orthorhombic Al₄SiC₄ in Pnma was studied in r2SCAN+rVV10, where its net magnetization equals 0.00 μ_B/atom.
orthorhombic germanium(II) sulfide was studied in r2SCAN+D4, where its net magnetization equals 0.00 μ_B/atom.
Within r2SCANh, orthorhombic Ba₂Ta₂O₇ in Cmcm is found to have a net magnetization of 0.00 μ_B/atom.
Within r²SCAN, tetragonal CoPd₂ in I4₁/amd is found to have a net magnetization of 0.94 μ_B/atom.
tetragonal SrMnSb₂ in P4/nmm was studied in r²SCAN, where its net magnetization equals 0.00 μ_B/atom.
Within r²SCAN, orthorhombic Cs₆Ni₅F₁₆ in Cmce is found to have a net magnetization of 0.00 μ_B/atom.
orthorhombic CaGa₂Te₄ in Cccm was studied in r²SCAN, where its net magnetization equals 0.00 μ_B/atom.
Within r²SCAN, tetragonal BaBe₂N₂ in I4/mcm is found to have a net magnetization of 0.00 μ_B/atom.
Within r2SCAN+rVV10, monoclinic CsAsOF₄ in P2₁/c is found to have a net magnetization of 0.00 μ_B/atom.
β-silylpotassium was studied in r2SCAN+rVV10, where its net magnetization equals 0.00 μ_B/atom.
Within r2SCAN+rVV10, orthorhombic BiInS₃ in Pnma is found to have a net magnetization of 0.00 μ_B/atom.
Within r2SCAN+U+rVV10, CrI3 in P63/mcm is found to have a net magnetization of 0.00 μ_B/atom. As measured, CrI3 (BiI3 type, R-3) has a saturation moment per atom of 0.775 μB.
Within rev-vdW-DF2, orthorhombic ThRh₂In₂ in Cmc2₁ is found to have a net magnetization of 0.00 μ_B/atom.
rhombohedral NdW₆S₈ in R-3 was studied in r2SCAN+rVV10 (remark: 4f moments left out), where its net magnetization equals 0.00 μ_B/atom.
monoclinic MgVF₅ in C2/c was studied in r²SCAN (remark: the magnetic order is undecided), where its net magnetization equals 0.29 μ_B/atom.
triclinic Nd(C₄H₁₀O₄)Cl₃·6H₂O in P-1 was studied in r2SCAN+D4 (remark: 4f moments left out), where its net magnetization equals 0.00 μ_B/atom.
Within r²SCAN, tetragonal TiVC in I-42d is found to have a net magnetization of 0.00 μ_B/atom.
hexagonal ZrAsH in P-6m2 was studied in r²SCAN, where its net magnetization equals 0.00 μ_B/atom.
Within r2SCAN+U, rhombohedral FeSb₃(PO₄)₆ in R3 (remark: the magnetic order is undecided) is found to have a net magnetization of 0.15 μ_B/atom.
trigonal (H₃O)₂TiF₆ in P321 was studied in r2SCAN+rVV10, where its net magnetization equals 0.00 μ_B/atom.
Within r²SCAN, orthorhombic Zr₃IrN in Cmcm is found to have a net magnetization of 0.00 μ_B/atom.
Mn7SnN2 in P4/mmm was studied in r²SCAN, where its net magnetization equals 0.26 μ_B/atom.
monoclinic Ag₂ZnSnTe₃Se in Cm was studied in r2SCAN+rVV10, where its net magnetization equals 0.00 μ_B/atom.
TlDy3Te2 in Immm was studied in r²SCAN (remark: 4f moments left out), where its net magnetization equals 0.00 μ_B/atom.